Computed values

Within transition-state theory on rev-vdW-DF2//r2SCAN+rVV10 (no better than guessing on published processes), the initial uptake of tricarbonyl(trimethylenemethane)ruthenium after the inhibitor acetylacetone (enol) (100 Pa; a layer with a one-molecule gap in each cell wherever it stays) on bare C54-TiSi2(001) versus amorphous SiO2 with 4.1 OH per nm² (precursor at 10 Pa) (remark: this method missed its lab check on sticking probabilities; first steps on ideal surfaces, not a film's selectivity; one patch of a glass that a learned potential made; the reference surface relaxed to a lower form; the slab has a lower form; this approach missed its lab check on selectivity; uptake on TiSi2(001) is rough) is found to have a log10 of the uptake rate ratio, TiSi<sub>2</sub>(001) versus SiO<sub>2</sub>, 150 °C of 8.7.